Al5GaNP2As3 (#8), neutral As vacancy (V_As) (site 1 of 3), 36-atom cell, from the pure elements by r2SCAN+SOC (remark: doubtful: it includes the strain energy of another functional's geometry) → defect formation energy 3.01 eV
NaLi3TiSe4 (#215) by GGA-PBE → mean clamped-ion dielectric constant 3.951, n∞ (orientational average) 1.988, linear birefringence (e-ray index minus o-ray index) 0.000